Ba2P2TeO9 (P-1, triclinic), small electron polaron / r2SCAN meta-GGA / polaron binding energy: 1.51 eV / trap level below the conduction band edge: 3.63 eV / distortion energy E_dist: 2.12 eV / migration barrier: 0.69 eV
Sc2Cr3Si4 (P41212), (001) surface, ending in half a plane of Sc over Cr and, on the other side, ending in half a plane of Sc over Si / r2SCAN meta-GGA / γ_avg: 2.06 J/m² / tensile surface stress averaged over both faces and all in-plane directions: 0.6 N/m
β-Ga2O3 (C2/m, monoclinic), pair made of a Ti-for-Ga substitution and a S-for-O substitution / r2SCAN meta-GGA / lowest energy found at a separation of 3.53 Å relative to the nearest-neighbor pair (charge state +1): -0.38 eV / lowest energy found at a separation of 3.65 Å relative to the nearest-neighbor pair (charge state +1): -0.35 eV / lowest energy found at a separation of 4.4 Å relative to the nearest-neighbor pair (charge state +1): -0.28 eV
zinc-blende InP (F-43m), N on P's site next to O on P's site / r2SCAN meta-GGA / pair binding energy (positive = bound) for (N(P)-O(P))^• from N(P)^× + O(P)^•: 0.02 eV / pair binding energy (positive = bound) for (N(P)-O(P))^× from N(P)^× + O(P)^×: 0.05 eV